Simulation summary

- ZrVCl$_{6}$ (P$\bar{3}$1c, No. 163): r²SCAN+U+rVV10 mean spins with what they induce (V) 3 μB
- Sc$_{2}$CuAu$_{2}$ZnAl$_{2}$ (P$\bar{4}$m2, No. 115): r²SCAN absorption of a small sphere in water (400 to 700 nm) 17 μm²/μm³, absorption of a small sphere in water (700 to 1350 nm) 4.5 μm²/μm³